First-principles data

Task: estimate the PBE+D3(BJ) result for monoclinic ZrHfS2Se2 (space group C2/m, monoclinic).
Answer: volume 23 Å^3/atom

Q: What does PET-OMat-S+D3(BJ) (machine-learned potential) give for a two-dimensional (2D) nanosheet of trigonal GaInS2 (space group P-3m1, trigonal) (3 layers)?
A: The cleavage energy Ecl is 0.3 J/m^2.

Q: What does r²SCAN give for the (110) surface of HfPtSi (space group Pnma) (6.7 Å film) (remark: doubtful: it includes the strain energy of another functional's geometry)?
A: The surface energy σ is 2.2 J/m^2.

Q: What does r²SCAN+D3(BJ)-ATM give for a (11-20)-oriented surface of trigonal Zn3MgS2Se2 (space group P3m1, trigonal) (4.0 Å film)?
A: The calculated minimum vertical band gap is 3.343 eV.

Q: What does r²SCAN give for orthorhombic Mn3Ta3Sb2 (space group Pmm2, orthorhombic)?
A: The magnetic moment is 1.0 μB per atom.

Task: estimate the optB88-vdW result for a (001)-oriented surface of cubic SnRh (space group P213, cubic) (10.3 Å film).
Answer: calculated energy band gap 0.0 eV

Q: What does PBEsol give for a (11-20)-oriented surface of trigonal Al2GaP3 (space group P3m1, trigonal) (7.7 Å film)?
A: The EA is 4.4 eV.

Q: What does r²SCAN+rVV10 give for a (110)-oriented surface of tetragonal InScN2 (space group P4/mmm, tetragonal) (4.5 Å film)?
A: The surface energy σ is 1.3 J/m^2.

Task: estimate the LDA result for a two-dimensional (2D) nanosheet of orthorhombic MoWO6 (space group Amm2, orthorhombic) (1 layer) (remark: doubtful).
Answer: EA 8.9 eV

Task: estimate the PBEsol result for a (010)-oriented surface of orthorhombic PtPd5Ge3 (space group Amm2, orthorhombic) (5.8 Å film).
Answer: near-Fermi-level density of states (DOS, window half-width ≈ 0.2 eV) 0.323 states/eV per atom

Q: What does r²SCAN give for a (100)-oriented surface of tetragonal Ru2YSi2 (space group I4/mmm, tetragonal) (8.3 Å film)?
A: The workfunction is 4.4 eV.

Q: What does MACE-MPA-0 (machine-learned potential) give for rhombohedral In4AuPt (space group R-3m, rhombohedral)?
A: The lowest optical-branch frequency at the BZ center (negative for an imaginary mode) is 45.10 cm⁻¹.

Task: estimate the PBEsol result for Sb substituting for Si (next to 1 Ge and 3 Si) in Si3Ge5 (space group Cm) (16.7% Sb).
Answer: unit-cell parameter a 14.75 Å, lattice parameter b 4.016 Å, length of lattice vector c 6.918 Å, mean distance between the dopant and its 4 nearest neighbours 2.611 Å and relative change in volume per atom 3.988 %

Q: What does optB88-vdW give for a (010)-oriented surface of monoclinic NbTi5 (space group Cm, monoclinic) (5.7 Å film)?
A: The workfunction is 3.6 eV.

Q: What does PBE give for a (100)-oriented surface of tetragonal IrRe3 (space group I4/mmm, tetragonal) (3.9 Å film)?
A: The workfunction is 4.8 eV.

Q: What does SevenNet-l3i5 (machine-learned potential) give for a (010)-oriented surface of orthorhombic PZT 50/50 (space group Amm2, orthorhombic) (8.0 Å film)?
A: The surface energy σ is 0.6 J/m^2.

Q: What does LDA give for a neutral Zr vacancy (V_Zr) in monoclinic ZrHfS2Te2 (space group Pm, monoclinic) (24-atom cell)?
A: The near-Fermi-level density of states (DOS, window half-width ≈ 0.4 eV) is 0.360 states/eV per atom.

Task: estimate the PBE result for a (11-20)-oriented surface of rhombohedral silver bifluoride (space group R-3m, rhombohedral) (7.4 Å film).
Answer: ionisation energy 6.0 eV

Q: What does r²SCAN give for Pb2Cd3HgSe2Te4 (space group Cm)?
A: The average bond length from Cd to its 4 closest atoms is 2.810 Å and the average bond length from Hg to its 4 closest atoms is 2.859 Å.

Task: estimate the PBEsol result for a neutral N interstitial (N_i) in hexagonal AlWZrC (space group P-6m2, hexagonal) (32-atom cell).
Answer: largest displacement of a host atom 0.090 Å

Task: estimate the HSE06 result for a (100)-oriented surface of tetragonal germanium dioxide (space group P43212, tetragonal) (7.5 Å film).
Answer: ionisation energy 9.0 eV

Q: What does PBE give for a (11-20)-oriented surface of rhombohedral ZrHfCN (space group R3m, rhombohedral) (9.8 Å film)?
A: The near-Fermi-level density of states (DOS, window half-width ≈ 0.2 eV) is 0.392 states/eV per atom.

Q: What does r²SCAN give for orthorhombic Zr2SrBaO6 (space group Cmcm, orthorhombic)?
A: The volume is 14 Å^3/atom.

Q: What does PBEsol give for a neutral Ta-on-Nb antisite in TaNbN2 (space group P-6m2) (36-atom cell, from the pure elements)?
A: The ΔEf is 0.0 eV.

Task: estimate the HSE06 result for monoclinic VTiTe4 (space group P2/m, monoclinic).
Answer: calculated energy band gap 0.0 eV

Q: What does PBE give for a film, in (111) orientation, of copper (about 10 Å thick, with Sb for the outermost Cu)?
A: The calculated energy band gap is 0.0 eV.

Q: What does rev-vdW-DF2 give for a (010)-oriented surface of gamma-yttrium disilicate (5.4 Å film)?
A: The EA is 2.8 eV.

Q: What does PET-OMat-S (machine-learned potential) give for Ga2Al4As2PSb3 (space group Pm)?
A: The volume is 26 Å^3/atom.

Task: estimate the LDA result for a film, in (001) orientation, of hafnium digermanide (about 9 Å thick, with Lu for the outermost Hf).
Answer: mean nearest-neighbour distance 2.624 Å, thickness d from the bottommost to the topmost atom 7.688 Å and nearest-neighbor distance between a substituted site and the rest of the film 2.777 Å

Q: What does revPBE give for a (100)-oriented surface of petříčekite (copper diselenide) (12.7 Å film) (remark: doubtful: it includes the strain energy of another functional's geometry)?
A: The surface energy σ is 0.3 J/m^2.

Q: What does HSE06@PBE give for a two-dimensional (2D) nanosheet of monoclinic Bi3SbSeTe5 (space group Pm, monoclinic) (1 layer) (remark: doubtful)?
A: The EA is 4.1 eV.

Q: What does LAK give for a (001)-oriented surface of cubic strontium disilicide (space group P4132, cubic) (4.9 Å film)?
A: The workfunction is 3.4 eV.